DFT results

r2SCAN+rVV10 gives a ZrO2(001) [P4_2/nmc]/CoAl2O4(100) [Fd-3m] junction a work of interfacial separation of 2.69 J/m^2, a shortest nearest-neighbor distance across the interface of 1.82 Å and an interface dipole (ID) of -0.385 eV.
r2SCAN+rVV10 gives the Fe(110)/single-layer MoSSe (Se side down) junction an unrelaxed interfacial cleavage energy of 1.39 J/m^2, an interfacial spacing of 2.31 Å, a work function Φ of the contact of 5.06 eV and a sheet-induced vacuum level shift of 0.157 eV.
r2SCAN+rVV10 predicts that Pm-3m LaZn(100) on Pnna GeAsSe(001) (remark: this method failed a lab check: work of separation) has a work of interfacial separation of 2.24 J/m^2.
r2SCAN+rVV10 with HSE06 band edges predicts that MgSe(100) [Fm-3m]/La2O3(110) [Ia-3] has a VBO (MgSe relative to La2O3) of 1.46 eV and a CBO (MgSe relative to La2O3) of -0.917 eV.
r2SCAN+rVV10 predicts that a TaRuSb(100) [F-43m]/Mg3Sb2(10-11) [P-3m1] junction has a work of interfacial separation of 1.62 J/m^2, a shortest nearest-neighbor distance across the interface of 2.64 Å and an interface dipole (ID) of 0.669 eV.
r2SCAN+rVV10 predicts that a ZrMo2(111) [Fd-3m]/Ru(0001) [P6_3/mmc] junction has a work of interfacial separation of 5.57 J/m^2, a shortest nearest-neighbor distance across the interface of 2.63 Å and a work function difference (ZrMo2 minus Ru) of -0.431 eV.
r2SCAN+rVV10 predicts that a Ca2V2O7(100) [P-1]/Ag2BaSnS4(001) [I222] junction, coincidence cell 2 has a work of interfacial separation of 0.777 J/m^2, a shortest nearest-neighbor distance across the interface of 2.55 Å and an interface dipole (ID) of -0.631 eV.
r2SCAN+rVV10 with HSE06 band edges predicts that KNbO3(010) [Amm2]/Mg2Ge(111) [Fm-3m] has a VBO (KNbO3 relative to Mg2Ge) of -3.62 eV and a CBO (KNbO3 relative to Mg2Ge) of -0.747 eV.